Calculated properties

Within revPBE, W<sub>5</sub>MoN<sub>6</sub> in #187 (+1.5% isotropic strain within the (0001) plane) is found to have an average DOS within approximately ±0.4 eV of the Fermi level of 0.562 states/eV per atom.
Y<sub>5</sub>Pb<sub>3</sub> in #193 ((10-10)-plane biaxial strain: +3%, cell clamped out of plane) was studied in optB86b-vdW, where its average DOS within approximately ±0.4 eV of the Fermi level equals 0.716 states/eV per atom.
MoAg in #65 (+2% uniaxial strain parallel to [001]) was studied in GGA-PBEsol, where its longest Ag–X distance (X = first-shell neighbor) equals 3.012 Å and its average lateral strain equals -0.558 %.
Within GFN1-xTB (tight binding), ordered In<sub>0.5</sub>Ga<sub>0.5</sub>P<sub>0.5</sub>As<sub>0.5</sub> in #115 (-2.4% isotropic strain within the (110) plane) is found to have a volume per atom of 24.0 Å³/atom.
TiCrB<sub>3</sub> in #63 was studied in optB88-vdW, where its calculated energy gap equals 0.00 eV.
Within vdW-DF2, ordered Na<sub>0.5</sub>Li<sub>0.5</sub>MnS<sub>2</sub> in #25 (remark: not the ground state) is found to have an average DOS within approximately ±0.2 eV of the Fermi level of 0.423 states/eV per atom, an electron spin polarization in an energy window around E<sub>F</sub> of 74.05 % and a maximum spin magnetic moment on a single atom of 3.851 Bohr magnetons.
rutile tin dioxide (+0.8% uniaxial strain parallel to [001]) was studied in MACE-MPA-0 (machine-learned potential), where its E<sub>strain</sub> equals 0.645 meV atom⁻¹ and its tension-positive uniaxial stress equals 2.046 GPa.
Within PET-MAD-S 1.6 (machine-learned potential), ordered Mg<sub>0.5</sub>Zn<sub>0.5</sub>Se in #186 is found to have a volume per atom of 24.5 Å³/atom.